CH3NC(CH2)NCH3* → CH3NC(CH2)NCH2* + H* on the Si-terminated NiSi2(111) surface
functional: r²SCAN+rVV10//rev-vdW-DF2
remark: the same calculation in rev-vdW-DF2 missed its lab check; the barrier may be too low, as DFT didn't follow the whole path
activation energy from the adsorbed reactant: 1.20 eV

CH3O(ads) → CH3(ads) + O(ads) on the Ir(111) surface
functional: rev-vdW-DF2
remark: this method missed its lab check
activation energy from the adsorbed reactant: 1.37 eV

reaction Ru(C6H6)(chd)* → Ru(C6H6)* + chd* on Ru(0001) precovered with 7.5 O per nm², 1.59 nm² cell, chd: 1,3-cyclohexadiene
functional: r²SCAN+rVV10//rev-vdW-DF2
remark: the same calculation in rev-vdW-DF2 missed its lab check on clean surfaces' barriers
activation energy from the adsorbed reactant: 3.70 eV
apparent activation energy relative to the gas-phase reactant: 1.94 eV

the reaction cyclo[CH(SiCl)CHCHCHCH]* → cyclo[CH(Si)CHCHCHCH]* + Cl* on Si-terminated NbSi2(10-12)
functional: rev-vdW-DF2
remark: this method missed its lab check; the barrier may be too low, as DFT didn't follow the whole path
activation energy from the adsorbed reactant: 0.41 eV

elementary step N(CH3)2* → CH3NCH2* + H* on the Si-terminated (011) surface of MnP-type RhSi (axes b < a < c)
functional: optB88-vdW//rev-vdW-DF2
remark: the same calculation in rev-vdW-DF2 missed its lab check
activation energy from the adsorbed reactant: 0.84 eV

CH3CH2C* dissociation to CH3CHC* + H* over Si-terminated TiSi(210) (lattice constants b < c < a)
functional: r²SCAN+rVV10//rev-vdW-DF2
remark: the same calculation in rev-vdW-DF2 missed its lab check
activation energy from the adsorbed reactant: 0.63 eV

breakdown of MoO2(C2H4)I already adsorbed on molybdenum (110) into MoO2I* and C2H4*
functional: r²SCAN+rVV10//rev-vdW-DF2
remark: the same calculation in rev-vdW-DF2 missed its lab check
activation energy from the adsorbed reactant: 0.70 eV

dissociation of adsorbed CH3CHCH into adsorbed CH2CHCH and H on the Co/Si-terminated CoSi2(110) surface
functional: RPBE//rev-vdW-DF2
activation energy from the adsorbed reactant: 1.10 eV

reaction W((CH3)3CN)(N(CH3)2)* → W((CH3)3CN)* + N(CH3)2* on Si-terminated tetragonal WSi2(112)
functional: rev-vdW-DF2
remark: this method missed its lab check
activation energy from the adsorbed reactant: 0.53 eV

CH3CH2C* → CH3CHC* + H* on the Si-terminated Mo3Si(110) surface
functional: RPBE//rev-vdW-DF2
activation energy from the adsorbed reactant: 0.65 eV

elementary step SiClF3* + * → SiF3* + Cl* on C54-TiSi2(111) with Si termination
functional: rev-vdW-DF2
remark: this method missed its lab check
activation energy from the adsorbed reactant: 0.68 eV
apparent activation energy relative to the gas-phase reactant: 0.43 eV

Ta(CH2)_ads → Ta_ads + CH2_ads step on the Al-terminated Al3Ta(110) surface
functional: rev-vdW-DF2
remark: this method missed its lab check; the saddle has no imaginary mode on a rigid slab
activation energy from the adsorbed reactant: 1.57 eV

CH3CH(CH2)OH(ads) → CH3C(CH2)OH(ads) + H(ads) on the Co(0001) surface
functional: r²SCAN+rVV10//rev-vdW-DF2
remark: the same calculation in rev-vdW-DF2 missed its lab check
activation energy from the adsorbed reactant: 0.22 eV

CH3CH2CH* dissociation to CH3CH2C* + H* on the (110) face of the γ phase of TiAl, Al-terminated
functional: rev-vdW-DF2
remark: this method missed its lab check
activation energy from the adsorbed reactant: 0.43 eV

cleavage of chlorine from surface-bound SiCl2OH, with SiClOH and Cl both staying adsorbed, on tetragonal MoSi2(112) terminated by silicon
functional: optB88-vdW//rev-vdW-DF2
remark: the same calculation in rev-vdW-DF2 missed its lab check; the saddle has no imaginary mode on a rigid slab
activation energy from the adsorbed reactant: 0.17 eV

elementary step Al(CH2CHCH2)(CH3)* → Al(CH2CHCH2)* + CH3* on RhAl(110) with mixed Al/Rh termination
functional: optB88-vdW//rev-vdW-DF2
remark: the same calculation in rev-vdW-DF2 missed its lab check
activation energy from the adsorbed reactant: 0.87 eV

cyclo[CH(CH2CH3)CH2CH2CH2CH2]* → cyclo[C(CH2CH3)CH2CH2CH2CH2]* + H* on CsCl-type RuSi(110) with mixed Ru/Si termination
functional: r²SCAN+rVV10//rev-vdW-DF2
remark: the same calculation in rev-vdW-DF2 missed its lab check
activation energy from the adsorbed reactant: 1.44 eV
apparent activation energy relative to the gas-phase reactant: 0.56 eV

surface reaction SiClI3* → SiI3* + Cl* on the Ni-terminated δ-Ni2Si(100) surface (axes b < a < c)
functional: RPBE//rev-vdW-DF2
remark: DFT didn't follow the whole path
activation energy from the adsorbed reactant: 0.11 eV
apparent activation energy relative to the gas-phase reactant: -0.44 eV

the reaction Ta(CO)3* → Ta(CO)2* + CO* on Si-terminated TaSi2(10-12)
functional: rev-vdW-DF2
remark: this method missed its lab check
activation energy from the adsorbed reactant: 0.39 eV

CF2O(ads) → CF2(ads) + O(ads) on the Rh(211) surface
functional: RPBE//rev-vdW-DF2
activation energy from the adsorbed reactant: 0.85 eV
apparent activation energy relative to the gas-phase reactant: 0.81 eV

*Mo(NH)Br → *MoBr + *NH on β-Mo2N(001) (Mo/N-terminated)
functional: RPBE//rev-vdW-DF2
remark: the surface itself rearranges; a much lower path may exist
activation energy from the adsorbed reactant: 1.30 eV

CH3CH2OH(ads) → CH3CHOH(ads) + H(ads) on the Ni(111) surface
functional: RPBE//rev-vdW-DF2
activation energy from the adsorbed reactant: 0.88 eV
apparent activation energy relative to the gas-phase reactant: 0.95 eV

reaction (MeCp)* → cyclo[C(CH2)CHCHCHCH]* + H* on Al/Sc-terminated Al3Sc(111)
functional: r²SCAN+rVV10//rev-vdW-DF2
remark: the same calculation in rev-vdW-DF2 missed its lab check
activation energy from the adsorbed reactant: 1.33 eV

CH3CH(CH2)CH3 ligand loss from Al(CH3CH(CH2)CH3)Br* to give AlBr* and CH3CH(CH2)CH3* on the Al-terminated (110) surface of Al3Ti
functional: RPBE//rev-vdW-DF2
activation energy from the adsorbed reactant: 0.49 eV